DFT results

Compound; Symmetry; System; Method; Result
AlPtHf; P-62m, no. 189; Ag_Pt (next to 3 Al and 6 Hf), 1 of 9 replaced; PBEsol; "lattice constant a 7.055 Å; lattice constant c 3.609 Å; mean distance from the doped site to its 9 nearest neighbours 2.810 Å; change in volume per atom 0.613 %"
LaSr2F8; Immm, no. 71; -; r2SCAN; "lattice constant a 4.071 Å; lattice constant b 6.144 Å; lattice constant c 12.15 Å; density 5.093 g/cm³; mean distance to the nearest neighbour 2.443 Å; shortest distance between two atoms 2.244 Å"